| Formula | Space group | Case | Method | Remark | Surface energy σ [J m-2] |
|---|---|---|---|---|---|
| C2NiSc | P4/nmm, no. 129 | (100) surface plane, 8.3-Å-thick slab | PBEsol | - | 2.26 |
| AuSi2Y2 | P4/mbm, no. 127 | (100) surface plane, 6.8-Å-thick slab | PET-OMAD-S (machine-learned potential) | - | 1.33 |
| AgPt2Zn2 | P4/mbm, no. 127 | (100) surface plane, 11.0-Å-thick slab | HSEsol | doubtful: it includes the strain energy of another functional's geometry | 1.71 |
| Na3AuO2 | P42/mnm | (100) surface, 14.5 Å film | r²SCAN | - | 0.60 |
| In2AlAs3 | P-3m1 | (10-10) surface, 10.2 Å film | MACE-MPA-0 (machine-learned potential) | - | 0.37 |
| InScSe2 | R-3m, no. 166 | (11-20) surface plane, 5.8-Å-thick slab | SevenNet-0 (machine-learned potential) | - | 0.54 |
| Pb2S2SnTe | P-3m1, no. 164 | (11-20) surface plane, 6.4-Å-thick slab | r²SCAN | - | 0.50 |
| AgCu8 | R-3 | (0001) surface, 12.5 Å film | EAM (force field) | - | 1.30 |